DFT results

Compound & System & Theory & Remark & Bond length Br-Hf [Å] & Height above the adsorbate-free surface's top heavy atom [Å] \\
\hline
amorphous Si2N2O with 1.7 NH2, 3.4 OH and 3.4 NH per nm² & Br atom (bonded to Hf; one of 4 alike) of intact adsorbed HfBr4, coverage 0.85 per nm² & r2SCAN+rVV10 & one small patch, and a learned potential made the glass; the surface is metastable, as it has a lower form & 2.51 & 3.1 \\